DFT results

We ran MACE-MPA-0 (machine-learned potential) on YLuAgO2 (I4mm) and found that its Voigt–Reuss–Hill shear modulus is 32.60 GPa, its Hill Young's modulus E_H is 83.82 GPa, its stiffness matrix element C11 is 126.3 GPa, its stiffness matrix element C12 is 51.41 GPa, its stiffness matrix element C13 is 39.15 GPa and its stiffness matrix element C33 is 87.44 GPa.
We ran PBE0-1/3 on MgBe2N2 (P-3m1) and found that its calculated electronic band gap is 6.81 eV.
We ran HSE06 on Ga2CO (R-3m) and found that its calculated direct band gap is 0.225 eV, its Voigt–Reuss–Hill shear modulus is 78.37 GPa, its Hill Young's modulus E_H is 206.0 GPa, its stiffness matrix element C11 is 315.8 GPa, its stiffness matrix element C12 is 164.6 GPa and its stiffness matrix element C13 is 81.65 GPa.
When ordered Sn0.5Ge0.5P (I-42d) is calculated with r²SCAN-L, the N(E) within ~0.2 eV of E_F is 0.185 states/eV per atom.